Simulation summary

1. hydroxylated m-HfO2(001) slab with 7.6 bridge-bonded OH per nm² of surface, C atom (in C12H29N3Ta; bonded to N and 3 C) of the adsorbed product of the step O-H* + Ta(NtBu)(NEt2)3 → O-Ta(NtBu)(NEt2)2* + HNEt2, surface coverage 0.95 nm⁻²: HSE06 ΔSCF on r²SCAN+rVV10 geometries (remark: its lab check passed, but had no case like this; the product may have lower forms) core-level C 1s binding energy (from the vacuum level of the adsorbate-free surface, calibrated to one measured line) 290.69 eV